Simulation summary

PbF3, (001) film, about 9 Å thick / GGA-PBEsol / electron affinity: 6.0 eV
Ca5MnP4 in #8, (010) facet, thickness t = 6.1 Å / GGA-PBEsol (remark: not the ground state) / electron affinity: 3.2 eV